First-principles data

Within r²SCAN, CoIn₂ (space group Fm-3m, #225) (using the PdIn₂ cell parameters) is found to have a mean NN distance of 2.769 Å and an avg. NN distance at the Co site (8 neighbors) of 2.769 Å.